Calculated properties

* Ga2O3 (amorphous), O atom (bonded to 3 Ga; 3.70 Å from the defect) at an O vacancy (charge 0; the missing O was bonded to 2 Ga; nearest metals Ga at 1.4 Å, Ga at 1.6 Å, Ga at 2.7 Å, Ga at 3.6 Å and Ga at 3.6 Å): LAK on r2SCAN geometries (remark: such values missed their lab check; a learned potential made the glass) ¹⁷O quadrupolar coupling constant C_Q 5.15 MHz
* a-InGaZnO (In:Ga:Zn = 1:4:1), O atom (bonded to 2 Ga and 1 Zn; 3.11 Å from the defect) at an O vacancy (charge 0; the missing O was bonded to 3 Ga and 1 Zn; nearest metals Ga at 1.4 Å, Ga at 1.8 Å, Ga at 2.4 Å, Zn at 2.5 Å and Ga at 3.7 Å): HSE06 on r2SCAN geometries (remark: such values missed their lab check; a learned potential made the glass) ¹⁷O quadrupolar coupling constant C_Q 4.38 MHz
* a-Ga-Zn-O (cation ratio Ga:Zn = 2:1), O atom (bonded to 1 Ga and 2 Zn; 2.41 Å from the defect) at an O vacancy (charge 0; the missing O was bonded to 2 Ga and 2 Zn; nearest metals Ga at 1.6 Å, Ga at 1.8 Å, Zn at 2.5 Å, Zn at 2.6 Å and Zn at 2.8 Å): HSE06 on r2SCAN geometries (remark: such values missed their lab check; a learned potential made the glass) ¹⁷O quadrupolar coupling constant C_Q 5.60 MHz
* amorphous In-Ga oxide (In:Ga = 1:1), O atom (bonded to 4 In at 2.07 to 2.28 Å), defect-free, quenched sample 7: LAK on r2SCAN geometries (remark: such values missed their lab check; a learned potential made the glass) ¹⁷O quadrupolar coupling constant C_Q -2.57 MHz
* a-Ga-Zn-O (cation ratio Ga:Zn = 1:5), O atom (of a hydroxyl; neighbours Ga at 1.93 Å (which has 4 O), Zn at 2.07 Å (4 O), Zn at 2.31 Å (5 O); H at 0.969 Å; 0.97 Å from the defect) at interstitial H (charge +1; as a hydroxyl; nearest metals Ga at 2.5 Å, Zn at 2.6 Å, Zn at 2.9 Å, Zn at 2.9 Å and Zn at 3.0 Å): LAK on r2SCAN geometries (remark: such values missed their lab check; a learned potential made the glass) ¹⁷O quadrupolar coupling constant C_Q -7.03 MHz, η_Q 0.46
* a-Ga-Zn-O (cation ratio Ga:Zn = 1:1), O atom (of a hydroxyl; neighbours Ga at 1.92 Å (which has 4 O), Ga at 1.95 Å (4 O); H at 0.974 Å; 0.97 Å from the defect) at an O vacancy holding two H (charge +2; as one H on metal and a hydroxyl; the missing O was bonded to 2 Ga and 1 Zn; nearest metals Ga at 1.9 Å, Ga at 1.9 Å, Ga at 3.5 Å, Zn at 3.8 Å and Ga at 3.8 Å): HSE06 on r2SCAN geometries (remark: such values missed their lab check; a learned potential made the glass; includes a lasting rearrangement of the glass; the sign means little, as η is near 1) ¹⁷O quadrupolar coupling constant C_Q 7.52 MHz, η_Q 0.80
* a-InGaZnO (In:Ga:Zn = 3:1:2), O atom (bonded to 3 In and 1 Zn; 3.93 Å from the defect) at interstitial H (charge -1; as a hydroxyl; nearest metals Ga at 2.6 Å, In at 2.7 Å, In at 2.7 Å, Zn at 2.8 Å and Zn at 2.8 Å): r2SCAN meta-GGA (remark: such values missed their lab check; a learned potential made the glass; metals trap two of the electrons, and in HSE06 such forms are almost never as stable as charge +1; includes a lasting rearrangement of the glass) ¹⁷O quadrupolar coupling constant C_Q -1.56 MHz, η_Q 0.84
* a-InGaZnO (In:Ga:Zn = 3:2:1), O atom (bonded to 2 In, 1 Ga and 1 Zn; 2.90 Å from the defect) at interstitial H (charge +1; as a hydroxyl; nearest metals In at 2.5 Å, Zn at 2.5 Å, Zn at 2.8 Å, In at 2.9 Å and In at 3.0 Å): LAK on r2SCAN geometries (remark: such values missed their lab check; a learned potential made the glass) ¹⁷O quadrupolar coupling constant C_Q -2.04 MHz
* a-In-Ga-O (cation ratio In:Ga = 1:2), O atom (bonded to 2 In and 1 Ga; 3.53 Å from the defect) at an O vacancy (charge +2; the missing O was bonded to 2 In and 1 Ga; nearest metals In at 1.6 Å, Ga at 2.6 Å, In at 2.6 Å, Ga at 3.1 Å and Ga at 3.6 Å): HSE06 on r2SCAN geometries (remark: such values missed their lab check; a learned potential made the glass; includes a lasting rearrangement of the glass) ¹⁷O quadrupolar coupling constant C_Q 5.61 MHz
* a-InGaZnO (In:Ga:Zn = 2:1:3), O atom (bonded to 2 In, 1 Ga and 1 Zn; 2.44 Å from the defect) at interstitial H (charge -1; as H on metal; nearest metals Zn at 1.9 Å, In at 1.9 Å, Zn at 2.1 Å, Zn at 2.2 Å and In at 3.4 Å): r2SCAN meta-GGA (remark: such values missed their lab check; a learned potential made the glass; usually not the lowest form at this charge; includes a lasting rearrangement of the glass) ¹⁷O quadrupolar coupling constant C_Q -3.28 MHz, η_Q 0.67
* a-InGaZnO (In:Ga:Zn = 2:1:2), O atom (bonded to 2 In and 2 Zn at 2.03 to 2.13 Å), pristine, quenched model 6: LAK on r2SCAN geometries (remark: such values missed their lab check; a learned potential made the glass; the sign means little, as η is near 1) ¹⁷O quadrupolar coupling constant C_Q 2.66 MHz
* a-In-Ga-O (cation ratio In:Ga = 2:1), O atom (bonded to 3 In at 2.10 to 2.19 Å), pristine, quenched model 4: r2SCAN with semicore states (remark: such values missed their lab check; a learned potential made the glass) ¹⁷O quadrupolar coupling constant C_Q 4.62 MHz